Simulation summary

We ran binary-encounter-Bethe (BEB) theory on G0W0 levels//ωB97X-D3(BJ) on gaseous PtF2 (name: platinum difluoride) (remark: not checked against measurements) and found that its electron-impact ionisation rate coefficient for Maxwellian electrons at kT = 2 eV is 8.7e-17 m³/s, its electron-impact ionisation rate coefficient for Maxwellian electrons at kT = 3 eV is 9.3e-16 m³/s, its electron-impact ionisation rate coefficient for Maxwellian electrons at kT = 5 eV is 7.4e-15 m³/s and its electron-impact ionisation rate coefficient for Maxwellian electrons at kT = 10 eV is 4.5e-14 m³/s.

We ran binary-encounter-Bethe (BEB) theory on G0W0 levels//ωB97X-D3(BJ) on gaseous CrO2I2 (name: diiododioxochromium) (remark: not checked against measurements) and found that its electron-impact ionisation rate coefficient for Maxwellian electrons at kT = 2 eV is 5.7e-16 m³/s, its electron-impact ionisation rate coefficient for Maxwellian electrons at kT = 3 eV is 4.5e-15 m³/s, its electron-impact ionisation rate coefficient for Maxwellian electrons at kT = 5 eV is 2.7e-14 m³/s and its electron-impact ionisation rate coefficient for Maxwellian electrons at kT = 10 eV is 1.3e-13 m³/s.

When gaseous GeH3(iBu) (name: isobutylgermane) is calculated with binary-encounter-Bethe (BEB) theory on G0W0 levels//ωB97X-D3(BJ) (remark: not checked against measurements), the electron-impact ionisation rate coefficient for Maxwellian electrons at kT = 2 eV is 3e-16 m³/s, the electron-impact ionisation rate coefficient for Maxwellian electrons at kT = 3 eV is 2.9e-15 m³/s, the electron-impact ionisation rate coefficient for Maxwellian electrons at kT = 5 eV is 2.1e-14 m³/s and the electron-impact ionisation rate coefficient for Maxwellian electrons at kT = 10 eV is 1.2e-13 m³/s.

We ran binary-encounter-Bethe (BEB) theory on G0W0 levels//ωB97X-D3(BJ) on gaseous IrF2Cl2 (name: dichlorodifluoroiridium) (remark: not checked against measurements) and found that its electron-impact ionisation rate coefficient for Maxwellian electrons at kT = 2 eV is 1.6e-16 m³/s, its electron-impact ionisation rate coefficient for Maxwellian electrons at kT = 3 eV is 1.8e-15 m³/s, its electron-impact ionisation rate coefficient for Maxwellian electrons at kT = 5 eV is 1.4e-14 m³/s and its electron-impact ionisation rate coefficient for Maxwellian electrons at kT = 10 eV is 8.5e-14 m³/s.

When gaseous ScPhCl2 (name: dichloro(phenyl)scandium) is calculated with binary-encounter-Bethe (BEB) theory on Hartree-Fock orbitals with an ωB97M-V threshold (remark: not checked against measurements), the electron-impact ionisation rate coefficient for Maxwellian electrons at kT = 2 eV is 5.1e-16 m³/s, the electron-impact ionisation rate coefficient for Maxwellian electrons at kT = 3 eV is 4.3e-15 m³/s, the electron-impact ionisation rate coefficient for Maxwellian electrons at kT = 5 eV is 2.9e-14 m³/s and the electron-impact ionisation rate coefficient for Maxwellian electrons at kT = 10 eV is 1.5e-13 m³/s.

When gaseous AlMe2 (name: dimethylaluminium) is calculated with binary-encounter-Bethe (BEB) theory on G0W0 levels//ωB97X-D3(BJ) (remark: not checked against measurements), the electron-impact ionisation rate coefficient for Maxwellian electrons at kT = 2 eV is 7.2e-16 m³/s, the electron-impact ionisation rate coefficient for Maxwellian electrons at kT = 3 eV is 4e-15 m³/s, the electron-impact ionisation rate coefficient for Maxwellian electrons at kT = 5 eV is 2e-14 m³/s and the electron-impact ionisation rate coefficient for Maxwellian electrons at kT = 10 eV is 8.7e-14 m³/s.

We ran binary-encounter-Bethe (BEB) theory on G0W0 levels//ωB97X-D3(BJ) on gaseous AlF(OH) (name: fluoro(hydroxo)aluminium) (remark: not checked against measurements) and found that its electron-impact ionisation rate coefficient for Maxwellian electrons at kT = 2 eV is 1.6e-16 m³/s, its electron-impact ionisation rate coefficient for Maxwellian electrons at kT = 3 eV is 1.2e-15 m³/s, its electron-impact ionisation rate coefficient for Maxwellian electrons at kT = 5 eV is 7.4e-15 m³/s and its electron-impact ionisation rate coefficient for Maxwellian electrons at kT = 10 eV is 3.8e-14 m³/s.

We ran binary-encounter-Bethe (BEB) theory on G0W0 levels//ωB97X-D3(BJ) on gaseous Pd(OH)2 (name: dihydroxopalladium) (remark: not checked against measurements) and found that its electron-impact ionisation rate coefficient for Maxwellian electrons at kT = 2 eV is 2.4e-16 m³/s, its electron-impact ionisation rate coefficient for Maxwellian electrons at kT = 3 eV is 2e-15 m³/s, its electron-impact ionisation rate coefficient for Maxwellian electrons at kT = 5 eV is 1.3e-14 m³/s and its electron-impact ionisation rate coefficient for Maxwellian electrons at kT = 10 eV is 6.9e-14 m³/s.

When gaseous ScCl3(NHMe2) (name: trichloro(dimethylamine)scandium) is calculated with binary-encounter-Bethe (BEB) theory on G0W0 levels//ωB97X-D3(BJ) (remark: not checked against measurements), the electron-impact ionisation rate coefficient for Maxwellian electrons at kT = 2 eV is 4.4e-16 m³/s, the electron-impact ionisation rate coefficient for Maxwellian electrons at kT = 3 eV is 4.2e-15 m³/s, the electron-impact ionisation rate coefficient for Maxwellian electrons at kT = 5 eV is 2.9e-14 m³/s and the electron-impact ionisation rate coefficient for Maxwellian electrons at kT = 10 eV is 1.6e-13 m³/s.

We ran binary-encounter-Bethe (BEB) theory on Hartree-Fock orbitals with an ωB97M-V threshold on gaseous FeCpH(CO)2 (name: dicarbonyl(cyclopentadienyl)hydridoiron) (remark: not checked against measurements) and found that its electron-impact ionisation rate coefficient for Maxwellian electrons at kT = 2 eV is 5.2e-16 m³/s, its electron-impact ionisation rate coefficient for Maxwellian electrons at kT = 3 eV is 3.6e-15 m³/s, its electron-impact ionisation rate coefficient for Maxwellian electrons at kT = 5 eV is 2.2e-14 m³/s and its electron-impact ionisation rate coefficient for Maxwellian electrons at kT = 10 eV is 1.1e-13 m³/s.

We ran binary-encounter-Bethe (BEB) theory on G0W0 levels//ωB97X-D3(BJ) on gaseous Htriaz (name: 1,3-diisopropyltriazene) (remark: not checked against measurements) and found that its electron-impact ionisation rate coefficient for Maxwellian electrons at kT = 2 eV is 5.5e-16 m³/s, its electron-impact ionisation rate coefficient for Maxwellian electrons at kT = 3 eV is 4.4e-15 m³/s, its electron-impact ionisation rate coefficient for Maxwellian electrons at kT = 5 eV is 2.9e-14 m³/s and its electron-impact ionisation rate coefficient for Maxwellian electrons at kT = 10 eV is 1.6e-13 m³/s.

When gaseous SnMe3(vinyl) (name: trimethyl(vinyl)tin) is calculated with binary-encounter-Bethe (BEB) theory on G0W0 levels//ωB97X-D3(BJ) (remark: not checked against measurements), the electron-impact ionisation rate coefficient for Maxwellian electrons at kT = 2 eV is 5.5e-16 m³/s, the electron-impact ionisation rate coefficient for Maxwellian electrons at kT = 3 eV is 4.4e-15 m³/s, the electron-impact ionisation rate coefficient for Maxwellian electrons at kT = 5 eV is 2.8e-14 m³/s and the electron-impact ionisation rate coefficient for Maxwellian electrons at kT = 10 eV is 1.4e-13 m³/s.